DFT results

Re4TcC3 [P3m1]; r2SCAN; formation energy from the elements -0.04 eV per atom
TiF4 [P1, triclinic]; r²SCAN+U+rVV10; formation energy from the elements -3.55 eV per atom; vs measured: TiF4 (Pnma): formation enthalpy = -3.4204 eV/atom (298 K)
AgCu2VTe4 [P-42m]; r2SCAN; formation energy from the elements -0.28 eV per atom
Mo2Al3Si [P3_112, trigonal]; r2SCAN; formation energy from the elements -0.30 eV per atom
Cs2PbTe2 [Ibam, orthorhombic]; r2SCAN; formation energy from the elements -0.98 eV per atom
NaLi5Cu3Sn3 [P3m1]; r2SCAN; formation energy from the elements -0.28 eV per atom
Lu3Ru2In [Cmcm, orthorhombic]; rev-vdW-DF2; formation energy from the elements -0.40 eV per atom
Sn2GeO6 [P-42_1m, tetragonal]; HSE06; formation energy from the elements -1.65 eV per atom